DFT results

1. BaGd2NiO5 (Immm, orthorhombic): a test of r²SCAN+U's magnetic order (no splitting calculated) mean altermagnetic splitting in HSE06 0.000 eV
2. perovskite O3RuY: a study of an altermagnet's splitting in HSE06 (with r²SCAN+rVV10's k-mesh correction) mean altermagnetic splitting in HSE06 0.022 eV
3. Li2MnOSe (Imma): a test of r²SCAN's magnetic order (no splitting calculated) mean altermagnetic splitting in HSE06 0.000 eV
4. Ba2MoO6Pr (C2/m, monoclinic): a test of r²SCAN+U's magnetic order (no splitting calculated) mean altermagnetic splitting in HSE06 0.000 eV
5. Cl4Li2Mn (Imma, orthorhombic): a test of r²SCAN+U's magnetic order (no splitting calculated) mean altermagnetic splitting in HSE06 0.000 eV
6. cobalt metastannate (CoSnO3) (R3c, rhombohedral): a study of an altermagnet's splitting in HSE06 (with r²SCAN's k-mesh correction) (remark: from a coarse k-mesh) mean altermagnetic splitting in HSE06 0.019 eV
7. trirutile F6LiV2: a test of r²SCAN+U's magnetic order (no splitting calculated) mean altermagnetic splitting in HSE06 0.000 eV
8. KMnOF2 (I4/mcm): a test of r²SCAN's magnetic order (no splitting calculated) mean altermagnetic splitting in HSE06 0.000 eV
9. MnNaSb (P4/nmm, tetragonal): a test of r²SCAN's magnetic order (no splitting calculated) mean altermagnetic splitting in HSE06 0.000 eV
10. KO3Ru (Fd-3m, cubic): a test of r²SCAN's magnetic order (no splitting calculated) mean altermagnetic splitting in HSE06 0.000 eV
11. potassium hexafluoroiridate(IV) (K2IrF6) (P-3m1, trigonal): a test of r²SCAN's magnetic order (no splitting calculated) mean altermagnetic splitting in HSE06 0.000 eV
12. FO5RbRu2 (Cm, monoclinic): a study of an altermagnet's splitting in HSE06 (with r²SCAN+rVV10's k-mesh correction) mean altermagnetic splitting in HSE06 0.107 eV
13. ClF2Fe (I4_1/amd, tetragonal): a study of an altermagnet's splitting in HSE06 (with r²SCAN+U's k-mesh correction) mean altermagnetic splitting in HSE06 0.026 eV
14. Cl12Cs4MnSb2 (R-3m, rhombohedral): a test of r²SCAN+U+rVV10's magnetic order (no splitting calculated) mean altermagnetic splitting in HSE06 0.000 eV
15. iron(III) oxide-hydroxide (FeO(OH)) (I4_1md, tetragonal): a study of an altermagnet's splitting in HSE06 (with r²SCAN's k-mesh correction) mean altermagnetic splitting in HSE06 0.085 eV
16. CoFe2O2F4 (P21/c): a study of an altermagnet's splitting in HSE06 (with r²SCAN+U's k-mesh correction) mean altermagnetic splitting in HSE06 0.036 eV